Task: estimate the HSE06 hybrid DFT result for a (110) slab of Se8 Sn2 Zr3 (C2/m, No. 12) (20.0 Å thin film).
Answer: IP 5.61 eV

Task: estimate the HSE06 hybrid DFT result for a (010) slab of O4 W1 Zn1 (P21/c, No. 14) (7.0 Å thin film).
Answer: IP 8.36 eV

Task: estimate the r2SCAN meta-GGA result for a (100) slab of As4 Ga1 In4 Sb1 (I-4m2, No. 119) (6.5 Å thin film).
Answer: IP 4.78 eV

Task: estimate the r2SCAN meta-GGA result for a (100) slab of Ge1 Hg1 Se1 (Pmn21, No. 31) (7.8 Å thin film).
Answer: IP 5.00 eV

Task: estimate the HISS result for a (100) slab of I5 K2 Mn1 (I4mm, No. 107) (4.2 Å thin film).
Answer: IP 6.75 eV

Task: estimate the r2SCAN meta-GGA result for a (001) slab of Cd1 Te1 (Pnma, No. 62) (15.3 Å thin film).
Answer: IP 5.51 eV
Experiment gives Cd1 Te1 (phase not stated) an ionisation energy of 5.78 eV (photothreshold).

Task: estimate the DFT (PBEsol) result for a (100) slab of Al2 Ga1 In3 N6 (C2, No. 5) (14.9 Å thin film).
Answer: IP 5.33 eV

Q: What does r2SCAN meta-GGA give for a (11-20) slab of Ac1 Cu1 F6 (R-3m, No. 166) (7.1 Å thin film)?
A: The IP is 9.39 eV.

Q: What does HSE06+D3(BJ) give for a two-dimensional (2D) nanosheet of Ge1 In1 Te1 (R-3m, No. 166) (number of layers: 2)?
A: The IP is 5.18 eV.

Task: estimate the DFT (PBEsol) result for a (010) slab of As1 Cd1 Sb1 Sn1 (Cc, No. 9) (17.9 Å thin film).
Answer: IP 4.71 eV

Task: estimate the r2SCAN meta-GGA result for a (010) slab of Cd1 Hg2 Te5 Zn2 (R3m, No. 160) (8.9 Å thin film).
Answer: IP 5.37 eV

Q: What does HSEsol give for the (100) surface of TlInF3 (I4/mmm) (8.6 Å film)?
A: The IP is 6.17 eV.

Q: What does HSE06 hybrid DFT give for a neutral Se vacancy in a sheet of Hf3S2SeTe3 (36-atom cell) (remark: doubtful: the k-mesh, or the interpolation on it, may be too coarse)?
A: The IP is 4.48 eV.

Task: estimate the HSE06 hybrid DFT result for chlorine substituting for fluorine (2-fold site) in a sheet of F2 O1 Pt1 (1/16 substitution) (remark: doubtful).
Answer: IP 9.66 eV

Task: estimate the HISS result for a two-dimensional (2D) nanosheet of rhombohedral CrI3 (number of layers: 2).
Answer: IP 6.68 eV

Q: What does rev-vdW-DF2 give for a two-dimensional (2D) nanosheet of Pt2 Se6 Sn1 (P-31m, No. 162) (layer number N = 1)?
A: The IP is 6.02 eV.

Task: estimate the DFT (PBEsol) result for a (11-20) slab of Pb3 S2 Se3 Sn2 (R3m, No. 160) (4.2 Å thin film).
Answer: IP 4.68 eV

Q: What does WC give for the (001) surface of BaTeS3 (Pnma) (16.5 Å film)?
A: The IP is 4.61 eV.

Q: What does r2SCAN meta-GGA give for a (010) slab of Br3 Fe1 Tl1 (Pnma, No. 62) (5.7 Å thin film)?
A: The IP is 5.48 eV.

Task: estimate the DFT-LDA result for a (110) slab of Cu1 Mg1 P1 (F-43m, No. 216) (4.1 Å thin film).
Answer: IP 3.78 eV

Q: What does PBEsol+D3 give for a (110)-oriented slab of Ge1 Mg1 O3 (with a thickness of about 8 Å)?
A: The IP is 6.35 eV.

Task: estimate the MS-PBEl result for the (010) surface of Hg3S2Te (Cc) (19.4 Å film).
Answer: IP 5.15 eV

Task: estimate the HSE06 hybrid DFT result for a (100) slab of Ag1 P1 S1 (Pnma, No. 62) (5.9 Å thin film).
Answer: IP 5.01 eV

Q: What does HSE12s give for a sheet of AgPbI3 (Cmc21) (2 layers)?
A: The IP is 6.87 eV.